DFT results

## AuF4K (space group I4/mcm)
G0W0 for the filled bands (from r2SCAN, with r2SCAN's spin-orbit coupling) results
bandgap calculated with G0W0: 6.82 eV
calculated G0W0 band gap minus upper valence band width: 1.26 eV
width of the uppermost valence-band manifold from G0W0: 5.55 eV
calculated band gap minus the separation between the valence band top and the outermost core band (G0W0): -4.49 eV
G₀W₀ quasiparticle binding energy of the uppermost core band referenced to the top of the valence band: 11.31 eV
width of the forbidden region directly above the outer core band: 5.75 eV

## Fe4Ti2O9 (space group Cc)
r2SCAN+U results
largest atomic magnetic moment: 3.91 μ_B
magnetization: 0.00 T
FM stabilisation energy against the most favourable competing order: -71 meV per magnetic atom